Computed values

Task: estimate the RPBE//rev-vdW-DF2 result for the reaction Rh(cod)(Cp)* → Rh(cyclo[CCHCHCHCH])(cod)* + H* on Rh(111) precovered with 5.1 H per nm² (1.57 nm² cell, cod: 1,5-cyclooctadiene) (remark: the barrier may be too high, as the path starts above the reactants' lowest state; the reactant is unbound in this method, so this means little).
Answer: forward activation barrier from the adsorbed reactant 0.61 eV

Q: What does r²SCAN+rVV10 give for interstitial titanium within the layer of free-standing single-layer 2H-MoS2 (remark: the same atoms are lower as another defect; such values missed their lab check)?
A: The (0/+1) CTL above the VBM is 0.34 eV, the (0/+1) CTL below the CBM is 1.42 eV, the Fermi-level position of the +1/0 charge-state transition, with the vacuum level as zero is -5.82 eV, the (-1/0) CTL above the VBM is 1.44 eV, the (-1/0) CTL below the CBM is 0.33 eV and the Fermi-level position of the 0/-1 charge-state transition, with the vacuum level as zero is -4.72 eV.

Q: What does ωB97M-V/SMD//B3LYP-D4 with no outer waters give for the [CrO4]²⁻ anion in water (tetrahedral geometry, singlet state)?
A: The IAO-derived charge on the chromium atom is 1.38 e and the mean IAO charge per oxido ligand is -0.84 e.

Q: What does B2GP-PLYP-D3(BJ)//ωB97X-D3(BJ) give for gaseous NiOI (name: iodooxonickel) (remark: not checked against measurements; includes a large, rough spin-orbit shift)?
A: The vertical IP is 9.62 eV.